1. W2CoNi (Pmmm), +1.5% biaxial strain in the (001) plane: DFT-PBE volume per atom 13.6 Å3/atom
2. Bi2 Mo1 O6 (#64), at 4 GPa: DFT-PBEsol distance from Mo to its farthest first-shell neighbor 1.913 Å, volumetric change -3.542 %
3. Pb2ZrSnO6 (I4mm): LAK (remark: doubtful) hole effective mass mh* harmonically averaged over directions 1.081 mₑ
4. Mg2SnSiN4 (C2), at 8 GPa: DFT-r2SCAN volume per atom 11.6 Å3/atom